Sc<sub>3</sub>FeAl<sub>3</sub>Sn<sub>2</sub> (space group No. 189)
functional: r2SCAN
remark: The state that began with all its spins parallel has lost its moments, and lies 46 meV per spin above this order in r2SCAN, which is far less than parallel spins do in the model. So its spins don't follow the model, and none of these values can be relied on
mean spins by Hirshfeld partitioning (Fe): 1.46 μB

F-43m InSb(100) on I-42d ZnSnSb2(100), fit 3
functional: r2SCAN+rVV10 with HSE06 band edges
remark: not checked against measurements
valence band discontinuity ΔE<sub>v</sub> (positive if higher in InSb): -0.09 eV
conduction band discontinuity ΔE<sub>c</sub> (positive if higher in InSb): -0.36 eV

La2Cr2C2N (space group C2/m)
functional: r2SCAN
Curie-Weiss temperature θ<sub>CW</sub>: 59 K

Ag3Sn2Ge3P6 (space group I-43m), O on P's site
functional: HSE06
(1+/0) defect level above the top of the valence band: 0.01 eV
(1+/0) defect level below the bottom of the conduction band: 0.49 eV
(0/1-) defect level above the top of the valence band: 0.02 eV
(0/1-) defect level below the bottom of the conduction band: 0.48 eV